{"formula": "In6TeS2Se3", "sg": "Cm", "case": "sheet, 1 layer", "xc": "HISS", "remark": "doubtful", "valence band maximum below the vacuum level [eV]": 6.55}